formula; space group; functional; remark; E_form [eV atom⁻¹]; experiment
LiAgCl2; I41/amd; LDA; -; -1.2; -
wurtzite AlN; P63mc; PBE; -; -1.4; formation enthalpy -318 kJ/mol (hexagonal, 298 K)
Sn2SeH2; C2/m; rev-vdW-DF2; -; 0.0; -
In2AsP; P-4m2; PET-OMAD-S (machine-learned potential); -; -0.2; -
GeSi5N8; I-4; PET-OMat-S+D3(BJ) (machine-learned potential); -; -1.0; -
PdNiGeSi; Pm; PBE; -; -0.4; -
CdZrTa2O8; Cm; PBE; -; -2.6; -
La3Ti2N3O4; I-4m2; SevenNet-l3i5 (machine-learned potential); -; -2.5; -
WCu; Cmme; PBEsol; doubtful: it includes the strain energy of another functional's geometry; 0.2; -
Sn2TaGeO8; Pmm2; PBEsol; -; -1.9; -
ilmenite-type LiTaO3; -; SevenNet-l3i5 (machine-learned potential); -; -2.7; LiTaO3 (hexagonal, R3c): formation enthalpy -1419.2 kJ/mol (298 K)
MgGeSi2P4; I-4; RPBE; doubtful: it includes the strain energy of another functional's geometry; -0.1; -